DFT results

DFT-r2SCAN run on Mg2CoCuN2 (space group Pmmm) finished: net magnetization = 0.00 μB per atom